Calculated properties

| compound | symmetry | system | method | remark | result | experimental value |
|---|---|---|---|---|---|---|
| ZrTi2Fe3 | P4/mmm | Cu_Fe (next to 6 Fe, 4 Ti and 4 Zr), on 1 of 12 sublattice sites | optB88-vdW | - | density of states within about 0.4 eV of the Fermi level 0.588 states/eV per atom | - |
| HfSeTe | Pm | - | HSE12s | - | density of states within about 0.4 eV of the Fermi level 0.061 states/eV per atom | - |
| Y2HfRh2 | P4/mbm | - | MACE-MPA-0 (machine-learned potential) | - | formation energy -0.67 eV/atom | - |
| Nb3VO8 | Pm | - | HSE06 | doubtful: it includes the strain energy of another functional's geometry | formation energy -2.58 eV/atom | - |
| Ta2NbGe2 (100) | P4/mbm | 6.8 Å thin film | PBEsol+DMFT | - | calculated band gap 0.00 eV | - |
| VRh5 | - | film, in (010) orientation,, t ≈ 11 Å, outermost Rh atoms replaced with Ir | PBEsol | - | calculated band gap 0.00 eV | - |
| normal spinel MgAl2O4 | - | Y_Mg, on 1 of 8 sublattice sites | HSE06 | doubtful | net spin moment of the cell 0.000 μB; largest spin moment on one atom 0.000 μB | - |
| TaCo2Al5 | I4/mmm | - | EAM (force field) | doubtful: it relaxed to a cell whose proportions differ from the given one's by over 8%; without LO-TO splitting | highest zone-center phonon frequency 303 cm-1 | - |
| Ta2Mo5 (0001) | R-3m | 6.4 Å thin film | HSE06 | doubtful: it includes the strain energy of another functional's geometry | surface energy 3.36 J/m2 | - |
| Mn2PtPd (110) | Pmmm | 8.9 Å thin film | PBEsol | not the ground state | net magnetic moment 2.22 μB/atom | - |
| La2CrGa6 | Fm-3m | neutral Cr_i, 36-atom supercell | PBEsol | not the ground state; doubtful | largest shift of a host atom 0.522 Å | - |
| Ba3Gd4O9 | R3 | neutral V_Gd (site 1 of 4), 32-atom supercell | PBEsol | - | calculated widest gap near the Fermi level 2.599 eV; calculated gap between filled and empty levels 0.000 eV | - |
| Cu2SnTe3 (copper tin telluride) | Cm | rhenium substitutional on tin, on 1 of 5 sublattice sites | r2SCAN | - | lattice constant a 7.436 Å; lattice constant b 12.87 Å; lattice constant c 4.338 Å; mean distance from the doped site to its 4 nearest neighbours 2.558 Å; change in volume per atom -2.104 % | - |
| Sc2ZnAl3 | Pmm2 | neutral V_Zn, 36-atom supercell | HSE06 | - | density of states within about 0.4 eV of the Fermi level 0.420 states/eV per atom | - |
| Pb2AlTaO6 | Fm-3m | Zn_Al, on 1 of 4 sublattice sites | HSE06 | - | calculated widest gap near the Fermi level 3.862 eV; calculated gap between filled and empty levels 0.000 eV | - |
| YPtAu2 | I-4m2 | neutral Pt_Au (site 1 of 2), 36-site supercell, all Δμ = 0 relative to the elemental phases | r2SCAN | - | formation energy -0.61 eV | - |
| Y2LuScO6 | P21/c | - | HISS | - | calculated band gap 6.87 eV | - |
| MgBeCdSe3 | Cc | - | PBEsol | - | volume 23.1 Å³/atom | - |
| VNiGe (010) | Pnma | 7.2 Å thin film | HSEsol | - | calculated band gap 0.00 eV | - |
| hexagonal perovskite Ba3CaRu2O9 | - | - | r2SCAN | not the ground state; doubtful: a missing or small moment may come from starting with too little spin, or none | largest spin moment on one atom 1.119 μB | - |
| TaPt5 | - | film, in (110) orientation,, thickness ≈ 14 Å, indexed as {311} in the underlying cubic cell | HSE06 | - | density of states within about 0.2 eV of the Fermi level 0.451 states/eV per atom | - |
| Ba2CdH6 | I4/mmm | neutral V_H (2-fold site), 36-atom supercell | mBEEF | doubtful | net spin moment of the cell 1 μB | - |
| chalcopyrite AgGaSe2 | I-42d | - | r²SCAN+SOC | - | calculated widest gap near the Fermi level 0.808 eV; calculated gap between filled and empty levels 0.808 eV | band gap = 1.83 eV |
| Ti5Se4 | I4/m | Li_Ti (12-fold site), x_Li = 4% | HSE06 | - | density of states within about 0.4 eV of the Fermi level 0.495 states/eV per atom | - |